Simulation summary

[r²SCAN molecular dynamics] F/Mo(110) at a coverage of 21.5 atoms/nm², recoil ejection of F from the surface, kick along the outward normal to the F atom, which has 1 F-Mo bond to the surface and is outermost, 0.84 nm² cell at 0 K, one trajectory after a recoil of 5.745 eV: peak retarding force on the recoiling fluorine atom = 4.37 eV/Å, displacement of F along the outward surface normal at the maximum restoring force = 0.44 Å, θ_exit (from the surface normal, as the F comes clear) = 4 °, lateral kinetic energy of the F atom as it clears the surface = 0.00 eV, kinetic energy Ek of the slab as the fluorine atom comes free of the surface = 0.49 eV, displacement of the most displaced slab atom as the fluorine atom clears the surface = 0.26 Å
[RPBE] La diffusion in bulk fcc Rh (remark: the same calculation in r2SCAN missed its lab check): overall diffusion activation energy (migration plus any defect formation) = 2.53 eV
[r²SCAN+rVV10] substrate-free Hf0.5Zr0.5O2 film with a thickness of 8 cation layers, cut parallel to the (101) plane of the polar Pca21 crystal, polar axis c, Hf and Zr in alternate planes, with 3 HF taken up on each face per 37 Å² cell (remark: not checked against measurements; it may have no barrier to the lower form; only metastable): film-center polar displacement along the bulk polar direction divided by the bulk polar displacement = 58 %, in-plane polar displacement of cations relative to anions at the film centre (magnitude) = 0.170 Å, polar displacement Δz (cation minus anion) in the central layers of the slab, toward the positive surface = 0.064 Å
[HSE06-D3(BJ) on r²SCAN+rVV10 geometries] one O2 molecule on free-standing graphene with a six-atom hole (one ring) whose 6 rim atoms each carry one H, in its physisorption well: total magnetization = 2 μ_B
[HSE06] ScAl7N8 [#8], gold substituting for aluminum (Au_Al), an ordered alloy, on the 2a site with 4 N neighbours at a mean 1.91 Å: photoluminescence linewidth at 300 K for recombination of a conduction-band electron with the defect in charge state -1 = 0.53 eV
[r²SCAN with a full core hole] amorphous In-Ga oxide (In:Ga = 2:1), O atom (neighbours Ga at 1.94 Å (which has 5 O), Ga at 2.09 Å (5 O), In at 2.17 Å (6 O), In at 2.22 Å (5 O)), defect-free, quenched sample 1, 1 eV broadening, energy scale calibrated to ZnO's measured peak (remark: not checked against measurements; a learned potential made the glass): O K-edge absorption cross section at the 1st of 3 peaks = 1.45 Mb, σ_abs at O K-edge peak 2 of 3 = 0.71 Mb, peak absorption cross section σ_peak at the oxygen K edge (3rd peak out of 3) = 0.76 Mb
[PBEsol on HSE06 geometries] diamond-cubic Ge, manganese at an interstitial site (Mn_i), at the measured lattice, charge +1, spin 2, about C3v symmetry, nucleus: Ge with 4 Ge at 2.43 to 2.51 Å and 1 Mn at 2.59 Å, 2.59 Å from the atom with the most spin, mean of 3 alike: net unpaired spin inside the atomic Voronoi polyhedron = 0.041 electrons
[r²SCAN molecular dynamics] initially bare cubic TaN(100), then modified (N replaced by 3 F: 1.3 per nm²), recoil ejection of F from the surface, kick along the outward normal to the F atom, which has 1 F-Ta bond to the surface and is outermost, 0.77 nm² cell at 0 K, one trajectory after a recoil of 6.3 eV (remark: the fragment may still share charge with the slab where its flight was stopped): force pulling the F atom back toward the surface at 7.01 fs = 3.35 eV/Å, force pulling the F atom back toward the surface at 15.27 fs = 2.47 eV/Å, force pulling the F atom back toward the surface at 23.46 fs = 1.65 eV/Å, force pulling the F atom back toward the surface at 34.96 fs = 0.79 eV/Å, force pulling the F atom back toward the surface at 47.8 fs = 0.45 eV/Å
[RPBE//r²SCAN+rVV10] SnF4(001), reaction Sn(tfac)2* + F* + Htfac(g) → Sn(tfac)3* + HF(g) (tfac = trifluoroacetylacetonate) at a top Sn atom (originally bonded to 6 F), 1.65 nm² cell (remark: not checked against measurements; a state may be metastable; crowded by its periodic images): reaction energy of the ligand's uptake = 1.79 eV
[r²SCAN] amorphous Ga-Zn oxide (Ga:Zn = 1:1), O atom (bonded to 2 Ga and 1 Zn; to 3 Ga without the defect; 1.63 Å from the defect) at an O vacancy (charge +2; the missing O was bonded to 2 Ga and 1 Zn; nearest metals Ga at 2.0 Å, Ga at 2.1 Å, Zn at 2.1 Å, Ga at 2.2 Å and Ga at 3.2 Å) (remark: such values missed their lab check; a learned potential made the glass; includes a lasting rearrangement of the glass): ¹⁷O quadrupole coupling constant (C_Q) = -4.08 MHz, EFG asymmetry parameter η = 0.18
[PBEsol on HSE06 geometries] corundum (Al2O3), iridium at an interstitial site (Ir_i), charge -2, spin 1/2, about C1 symmetry, nucleus: Al with 4 O at 1.76 to 1.90 Å and 1 Ir at 2.25 Å, 2.25 Å from the atom with the most spin (remark: a lower, rearranged state exists; the isotropic part lacks core polarization): ²⁷Al isotropic hyperfine coupling constant = -2.30 MHz, ²⁷Al dipolar hyperfine coupling b (A∥ = a_iso + 2b) = 1.28 MHz
[r²SCAN+rVV10] one Se atom on free-standing graphene with a divacancy whose 4 rim atoms each carry one H, at the transition state for passing through: wavenumber of the guest's highest vibration in the harmonic approximation (sheet immobilised) = 297 cm-1, 2nd largest harmonic wavenumber from the guest-only partial Hessian (sheet frozen) = 256 cm-1